Crystal & Space group & System & Functional & Remark & Result \\
\hline
C2H5(a) → CH3CH(a) + H(a) on CoSi(100)-Co/Si & - & - & RPBE//rev-vdW-DF2 & not checked against measurements & reaction energy (each species adsorbed separately) 0.46 eV \\
amorphous indium gallium zinc oxide with an atomic ratio of In:Ga:Zn = 2:1:1 & - & O atom (bonded to 3 In and 1 Zn; 3.46 Å from the defect) at an O vacancy (charge 0; the missing O was bonded to 1 In and 2 Ga; nearest metals In at 1.5 Å, Ga at 1.7 Å, Ga at 2.8 Å, Zn at 3.2 Å and Zn at 3.3 Å) & r2SCAN meta-GGA & not checked against measurements; a learned potential made the glass; with the core hole its sign may differ & initial-state O 1s binding-energy shift (relative to its element's mean in the defect-free film) 0.25 eV; initial-state O 1s binding-energy shift (relative to the same atom without the defect) -0.26 eV \\
Cu2O(100) with 5.6 bridging OH per nm² (a model of copper's native oxide) & - & reaction O-H* + Ru(cymene)(chd) → O-Ru(chd)(cymene·H)* (Ru(cymene)(chd) = (1,3-cyclohexadiene)(p-cymene)ruthenium), 1.43 nm² cell, gas at 10 Pa & transition-state theory on r2SCAN+rVV10 & this method missed its lab check on sticking probabilities; a lower path may exist; crowded by its periodic images; the product can fall back, so it assumes a further step that takes 1 s; with estimated vibrations & log10 of the net rate per site in s⁻¹, ignoring competing reactions (150 °C) -17.0; log10 of the net rate per site in s⁻¹, ignoring competing reactions (250 °C) -16.5; log10 of the net rate per site in s⁻¹, ignoring competing reactions (350 °C) -16.5; log10 of the net rate per site in s⁻¹, ignoring competing reactions (450 °C) -16.5 \\
Si0.5Ge0.5(100)-(2×1) with one F per dimer atom & - & etch step (*Si)2GeF2 + F(g) → (*Si)GeF3 + *Si• (F• breaking the Ge-Si back bond, from the Ge side; once the site has reacted with 1 F2), four-coordinate germanium site, initial bond distances 1.72 and 1.77 Å to fluorine, 2.39 and 2.40 Å to silicon, 1.22 nm² cell & HSE06-D3(BJ)//r2SCAN+rVV10 & this method missed its lab check on barriers; a barrierless path may exist; a lower path may exist; its electronic state is in doubt; one random arrangement of the alloy; semilocal DFT tends to lower or remove radicals' barriers; the etchant has already bound at the start; the path was followed in a higher electronic state; the saddle covers only part of the step; the saddle may be that of another motion & reverse barrier 0.99 eV \\
low-density non-crystalline InGaZnO4 (mass density 5.24 g/cm³) & - & O atom (of a hydroxyl; neighbours Zn at 1.97 Å (which has 4 O), Zn at 2.17 Å (4 O), In at 2.20 Å (5 O); H at 0.970 Å; 0.97 Å from the defect) at interstitial H (charge +1; as a hydroxyl; nearest metals Zn at 2.4 Å, In at 2.6 Å, Zn at 2.6 Å, Zn at 2.8 Å and In at 2.9 Å) & r2SCAN with half a core hole & such values missed their lab check; a learned potential made the glass & shift of the onset of the O K-edge absorption (relative to the same atom without the defect) 2.75 eV; shift of the centroid of the O K-edge absorption (relative to the same atom without the defect) 1.06 eV \\
β-Si3N4(0001) slab terminated by 6.0 NH2 and 6.0 NH per square nanometer of surface & - & C atom (in C5HF6O2, which has no bond to the surface; bonded to O and 2 C; one of 2 alike) of reacted hexafluoroacetylacetone (enol) (split into C5HF6O2 (with no bond to the surface) and H (on N)), adsorbed at a surface density of 0.67 × 10¹⁴ per cm² & HSE06 ΔSCF on r2SCAN+rVV10 geometries & its lab check passed, but had no case like this; other products may be lower; less sure, as electrons probably drifted into a level that the hole pulls down & core-level C 1s binding energy (from the vacuum level of the adsorbate-free surface, calibrated to one measured line) 291.21 eV \\
hydrolysis of the Si–Si bond in the SiGe cluster model SiH2(OH)-Si(GeH3)3 in aqueous solution & - & in neat water with 3 additional explicit waters, direct route without adduct formation & ωB97M-V/SMD//B3LYP-D4 & this method missed its lab check & electronic energy of the reactant complex relative to the separated reactants -39.0 kJ/mol; electronic energy of the first transition state relative to the separated reactants (Si-O forms, Si-Si breaks and 2 H transfers) 32.1 kJ/mol; electronic energy of the intermediate relative to the separated reactants (with the bond broken and a new group on the center) 4.3 kJ/mol; electronic energy of the second transition state relative to the separated reactants (H transfer) 11.3 kJ/mol; electronic energy of the product complex relative to the separated reactants -120.6 kJ/mol \\
HfZrO4 & Pc & C on O's site next to F on O's site, polar orthorhombic phase, Hf and Zr in alternate (001) planes, charge -1, on the O site with 2 Hf at 2.12 to 2.24 Å and 2 Zr at 2.15 to 2.26 Å and the O site with 2 Zr at 2.03 to 2.16 Å and 1 Hf at 2.13 Å, atom: F with 2 Zr at 2.09 to 2.37 Å, 1 Hf at 2.27 Å, 1 C at 2.59 Å and 3 O at 2.66 to 2.69 Å, part of the defect & r2SCAN ΔSCF & such values missed their lab check, which had only other elements & core-level F 1s binding-energy shift (relative to F on O's site at charge +1) -0.61 eV; initial-state part of the F 1s shift (relative to F on O's site at charge +1) -0.50 eV; final-state (screening) part of the F 1s shift (relative to F on O's site at charge +1) -0.11 eV \\
TiB2 & P6/mmm & slip by 1/3[11-2-3] on (01-11), between atomic planes 1.35 Å apart & r2SCAN meta-GGA & - & slip vector length 4.419 Å \\
an O vacancy near the interface of HfO2/SiO2 on Si(001) (model 2) & - & 0.8 Å into the amorphous SiO2 from interface 1, the upper (001) face of Si against SiO2, total charge 0, reaction: Si-Si + H2O → Si-OH + H-Si & RPBE & one path at one site in one model; not checked against measurements & forward barrier 1.25 eV; reverse barrier 2.60 eV; reaction energy (final less initial state) -1.35 eV \\
wurtzite Al0.67Sc0.33N with B on 16.7% of the cation sites & - & (0001) film at +3% biaxial strain, one quasi-random Al24Sc16B8N48 cell, single domain & DFT (PBEsol) & not checked against measurements & piezoelectric constant e33 3.19 C/m²; piezoelectric constant e31 -0.46 C/m²; piezoelectric constant e15 -0.18 C/m²; piezoelectric constant e31,f of a clamped film -2.94 C/m² \\
nickel monosilicide & Pnma & MnP prototype, lattice parameters b < a < c, [010] compression with the remaining stresses relaxed to zero & r2SCAN meta-GGA & - & shortest Ni-Ni distance (among the unstrained crystal's neighbours, at the highest stress) 2.68 Å; longest Ni-Ni distance (among the unstrained crystal's neighbours, at the highest stress) 2.69 Å; shortest Ni-Si distance (among the unstrained crystal's neighbours, at the highest stress) 2.27 Å; longest Ni-Si distance (among the unstrained crystal's neighbours, at the highest stress) 2.38 Å; shortest Si-Si distance (among the unstrained crystal's neighbours, at the highest stress) 2.61 Å; longest Si-Si distance (among the unstrained crystal's neighbours, at the highest stress) 2.61 Å \\
gaseous AsH2(SiH3) & - & name: (silyl)arsine & binary-encounter-Bethe (BEB) theory on Hartree-Fock orbitals with an ωB97M-V threshold & not checked against measurements & electron-impact ionization rate coefficient (Maxwellian electrons, kT = 2 eV) 3.2e-16 m³/s; electron-impact ionization rate coefficient (Maxwellian electrons, kT = 3 eV) 2.5e-15 m³/s; electron-impact ionization rate coefficient (Maxwellian electrons, kT = 5 eV) 1.6e-14 m³/s; electron-impact ionization rate coefficient (Maxwellian electrons, kT = 10 eV) 7.5e-14 m³/s \\
gaseous SnH2I2 & - & name: dihydridodiiodotin & CCSD(T)//ωB97X-D3(BJ) & not checked against measurements & vertical ionization energy 9.45 eV; adiabatic ionization energy 9.14 eV; adiabatic electron affinity 1.72 eV \\
clean Si0.75Ge0.25(001)-2×1 & - & band of the Si-H stretch of SiH bonded to Ge and two Si (one mode per cell) at the reacting site after the step SiH4(g) → SiH3* + H* (at the two atoms of one dimer (bare Si and bare Si)), cell area 2.4 nm² & rev-vdW-DF2 & not checked against measurements; the product may have lower forms & infrared intensity (per cell, field normal to the surface) 11 km/mol \\
gas-phase ligand exchange Cu(iPr-amd) + AlH(CH3)2 → CuH + Al(iPr-amd)(CH3)2 & - & iPr-amd: N,N'-diisopropylacetamidinate & ωB97X-D3(BJ) & - & Cu-N distance (reacting bond in the first reactant) 2.02 Å; Cu-N Mayer bond order (reacting bond in the first reactant) 0.97; Hirshfeld charge on the Cu in the first reactant 0.36 e; Al-H distance (reacting bond in the second reactant) 1.59 Å; Al-H Mayer bond order (reacting bond in the second reactant) 0.94; Hirshfeld charge on the Al in the second reactant 0.55 e \\
titanium monoaluminide & P4/mmm & nitrogen interstitial migration & r2SCAN+rVV10 on rescaled r2SCAN geometries & not checked against measurements; run without spin, though r2SCAN would give the crystal moments; reaching this path from the most stable site may cost more & migration barrier for diffusion in three dimensions (without zero-point energy) 2.50 eV; migration barrier for diffusion in three dimensions (with zero-point energy from r2SCAN) 2.47 eV \\
the fourth intermediate in the aqueous oxidation of the Ge-Si bond of Ge(OH)3-SiH3 (a cluster model of SiGe) by H2O2 & - & 3 further explicit waters, etchant at 1 mol/L, multistep oxidation; at this point: with the bond broken and nothing in its place & ωB97M-V/SMD//B3LYP-D4 & - & intrinsic atomic orbital charge on the central Ge 0.86 e; intrinsic atomic orbital charge on the leaving Si 1.03 e \\
gas-phase reaction HfCl3(OtBu) → HfCl2(OtBu) + Cl & - & - & a collision-limit estimate on CCSD(T)//PBE0-D3(BJ) & not checked against measurements & log10 of an upper bound on the high-pressure rate constant in s⁻¹ (200 °C) -38.7; log10 of an upper bound on the high-pressure rate constant in s⁻¹ (300 °C) -28.9; log10 of an upper bound on the high-pressure rate constant in s⁻¹ (400 °C) -22.0 \\
α-quartz silicon(IV) oxide & - & Li_{i}–C_{Si}, charge +1, C2 symmetry, local vibrational mode: the 3rd highest of 3, in a phonon gap & HSE06 at r2SCAN's lattice & its lab check passed, but had no case like this & harmonic wavenumber 990 cm-1 \\
amorphous In-Zn mixed oxide with a molar In-to-Zn ratio of 5:1 & - & O atom (bonded to 2 In and 2 Zn; 3.03 Å from the defect) at an O vacancy (charge +2; the missing O was bonded to 4 In; nearest metals In at 2.3 Å, In at 2.5 Å, In at 2.6 Å, In at 2.7 Å and Zn at 3.2 Å) & r2SCAN meta-GGA & not checked against measurements; a learned potential made the glass; without the cell's charged background, about 0.2 eV higher per unit of positive charge; with the core hole its sign may differ & initial-state O 1s binding-energy shift (relative to its element's mean in the defect-free film) 0.43 eV; initial-state O 1s binding-energy shift (relative to the same atom without the defect) 0.10 eV \\
S_ad on the (110) face of Mo & - & most favorable site, 1.8 S atoms nm⁻² & rev-vdW-DF2 & - & largest displacement of a host atom 0.09 Å; strain energy of the host lattice 0.17 eV \\
polar orthorhombic (Pca21) HfO2 with La on 18.8% of the cation sites and compensating vacancies on 4.69% of the O sites & - & stress-free, one quasi-random Hf26La6O61 cell, single domain, axis 1 the long one and 3 along the polarization as counted from fluorite & r2SCAN meta-GGA & not checked against measurements; the polar phase is strongly distorted & piezoelectric constant d33 -1.4 pm/V; piezoelectric constant d31 -3.0 pm/V; piezoelectric constant d32 -0.9 pm/V; piezoelectric constant d15 0.8 pm/V; piezoelectric constant d24 4.6 pm/V; piezoelectric constant d33,f of a clamped film (along c) -2.65 pm/V \\
oxygen vacancy (V_O) in a-In2O3 & - & model 4 (180 atoms/cell) & HSE06 (relaxed in HSE06) & a learned potential made the glass; not checked against measurements; the RPA puts such levels lower in energy; corrected for the glass's own relaxation & transition level below conduction band (+2/0, between each charge's most stable site) -0.70 eV \\
amorphous TiO2 with 4.1 OH/nm² & - & reaction O-H* + Hf(NMe2)4 → O-Hf(NMe2)3* + HNMe2 (Hf(NMe2)4 = tetrakis(dimethylamido)hafnium), 1.46 nm² supercell & optB88-vdW//r2SCAN+rVV10 & r2SCAN+rVV10 missed its lab check on barriers; one patch of a glass that a learned potential made & activation barrier (from the adsorbed state) 0.19 eV; transition-state energy (relative to the separated reactants) -2.17 eV \\
clean ruthenium (0001) surface & - & reaction Ru(tmm)(CO)3 → Ru(tmm)(CO)2* + CO* (Ru(tmm)(CO)3 = tricarbonyl(trimethylenemethane)ruthenium) at a full inhibitor layer of benzaldehyde (bound by benzaldehyde → C7H5O* + ½ H2; 2.5 per nm²), 1.57 nm² supercell, gas pressure 10 Pa & transition-state theory on r2SCAN+rVV10 & not checked against measurements; a spectator ligand has slipped on or left its metal; from a constrained structure, not a true saddle; other bonds change too; the inhibitors move aside, over an unknown barrier; the product can fall back, so it assumes a further step that takes 1 s; the top may be a constrained point on the way into the layer; with estimated vibrations & log10 of the net rate per site in s⁻¹, ignoring competing reactions (150 °C) -21.2; log10 of the net rate per site in s⁻¹, ignoring competing reactions (250 °C) -17.4; log10 of the net rate per site in s⁻¹, ignoring competing reactions (350 °C) -16.4 \\
amorphous SiOCN with 11% H (modelled as Si40O40N18C10H14) & - & reaction Si-N + H2O → Si-OH + H-N of one molecule with one Si-N bond, at one 1.73 Å bond picked as typical, with the attacked Si bonded to 2 O, 1 N and 1 C, and the leaving N to 3 Si at angles of 116° and 118° to the bond & PBE0-D3(BJ) on r2SCAN+rVV10 geometries & the glass is a bond-switching model & theoretical gap of the cell at Γ (before the molecule comes) 6.46 eV; theoretical gap of the cell at Γ (with the molecule beside it, before it reacts) 6.41 eV \\
wurtzite zinc monoxide & P6_3mc & Ta_{Zn} center, defects of charge +3 at 1 × 10²⁰ cm⁻³, no scattering by free electrons or holes & HSE06 (partly with r2SCAN force constants) + T-matrix and Boltzmann transport & the same calculation in r2SCAN missed its lab check on dopants that give free carriers; the defect's scattering is probably a little low & mean phonon-defect scattering rate (1.5 THz) 96 ns⁻¹; mean phonon-defect scattering rate (2 THz) 60 ns⁻¹; mean phonon-defect scattering rate (3 THz) 130 ns⁻¹; mean phonon-defect scattering rate (4 THz) 120 ns⁻¹ \\
amorphous In-Zn oxide (In:Zn = 1:1) & - & Zn atom (bonded to 4 O; 3.11 Å from the defect) at interstitial H (charge -1; as H on metal; nearest metals Zn at 1.6 Å, In at 2.1 Å, In at 2.3 Å, Zn at 2.6 Å and Zn at 3.1 Å) & r2SCAN meta-GGA & not checked against measurements; a learned potential made the glass; usually not the lowest form at this charge; includes a lasting rearrangement of the glass; without the cell's charged background, about 0.2 eV higher per unit of positive charge; with the core hole its sign may differ & initial-state Zn 1s binding-energy shift (relative to its element's mean in the defect-free film) 0.35 eV; initial-state Zn 1s binding-energy shift (relative to the same atom without the defect) 0.08 eV \\
a shorted capacitor of tetragonal (P4mm) PbTiO3 (001) between Pt(001) electrodes & - & 9 cation planes thick, ending in TiO2, fcc Pt strained to fit the film, abrupt single-domain model, planes counted from the interface that the polarization points away from & r2SCAN+rVV10 & not checked against measurements & density of states at the Fermi level in cation plane 1 0.069 per eV per cation; density of states at the Fermi level in cation plane 2 0.0062 per eV per cation; density of states at the Fermi level in cation plane 3 0.0040 per eV per cation; density of states at the Fermi level in cation plane 4 0.00019 per eV per cation; density of states at the Fermi level in cation plane 5 0.0012 per eV per cation; density of states at the Fermi level in cation plane 6 0.00071 per eV per cation \\
gas-phase reaction [InH2Me]2 → 2 InH2Me & - & - & a collision-limit estimate on CCSD(T)//PBE0-D3(BJ) & not checked against measurements & log10 of an upper bound on the high-pressure rate constant in s⁻¹ (200 °C) 7.5; log10 of an upper bound on the high-pressure rate constant in s⁻¹ (300 °C) 9.4; log10 of an upper bound on the high-pressure rate constant in s⁻¹ (400 °C) 10.8 \\
SiF3(NH2) + H3PO4 reaction leading to NH3 + SiF3(OP(O)(OH)2) in an aqueous medium & - & solutes in molecular (undissociated) form, 1 M in pure water, implicit solvation only & PBE0-D3(BJ)/SMD//B3LYP-D4 & checked against only a few measurements & Gibbs energy of reaction at 25 °C -5.2 kJ/mol \\